Computed values

orthorhombic YPtNi3Pd (Imma) was studied in DFT (PBEsol), where its average volume per atom equals 14.8 Å³ per atom.
Within HISS, triclinic Cr2VNb2N5 (P-1) (P-1 configuration) is found to have a net magnetic moment μ of 0.70 μ_B/atom.
Within PET-OMAD-S+D3(BJ) (machine-learned potential), orthorhombic Li2HgSnS2Te2 (Fmm2) is found to have an average volume per atom of 25.3 Å³ per atom.
Within HSE06 hybrid DFT, rhombohedral ordered Cd0.6Hg0.4Se (R3m) is found to have a computed bandgap energy of 0.58 eV.